{"compound": "Zr4N", "space_group": "Cmce", "method": "PBEsol", "formation energy from the elements [eV/atom]": -0.8}
{"compound": "HfNbS3Te", "space_group": "P3m1", "method": "MS-PBEl", "remark": "doubtful: it includes the strain energy of another functional's geometry", "formation energy from the elements [eV/atom]": -1.0}
{"compound": "Ta3Si5C8", "space_group": "P3m1", "method": "PBEsol", "formation energy from the elements [eV/atom]": 0.0}
{"compound": "SnTiO3", "space_group": "R-3c", "method": "optB88-vdW", "remark": "doubtful: it includes the strain energy of another functional's geometry", "formation energy from the elements [eV/atom]": -2.5}
{"compound": "ZrAgSn", "space_group": "P-62m", "method": "WC", "remark": "doubtful: it includes the strain energy of another functional's geometry", "formation energy from the elements [eV/atom]": -0.3}
{"compound": "Al4B3P3As4", "space_group": "R3m", "method": "r²SCAN", "formation energy from the elements [eV/atom]": -0.2}
{"compound": "Co2Au6Ni", "space_group": "Fmmm", "method": "PBEsol", "formation energy from the elements [eV/atom]": 0.1}
{"compound": "ordered Zr0.5Ti0.5PdSi", "space_group": "P-4m2", "method": "N12", "formation energy from the elements [eV/atom]": -0.7}